First-principles data

Crystal & System & Theory & Remark & Quadrupole coupling C_Q of ⁶⁷Zn [MHz] & Field-gradient asymmetry η \\
\hline
In-Ga-Zn oxide (amorphous, 2:1:2 metal atomic ratio) & Zn atom (bonded to 5 O; to 4 O without the defect; 2.65 Å from the defect) at interstitial H (charge -1; as a hydroxyl; nearest metals Zn at 2.6 Å, Zn at 2.7 Å, In at 2.7 Å, Ga at 3.0 Å and Zn at 3.2 Å) & r2SCAN meta-GGA & such values missed their lab check; a learned potential made the glass; it may ionize in a larger cell; metals trap two of the electrons, and in HSE06 such forms are almost never as stable as charge +1; includes a lasting rearrangement of the glass & -19.9 & 0.65 \\